DFT results

We ran r²SCAN on a neutral P-on-Rh antisite (14-fold site) in Sc2Rh5P2 in P4/mmm (36-atom cell, from the pure elements) and found that its formation enthalpy is -0.25 eV.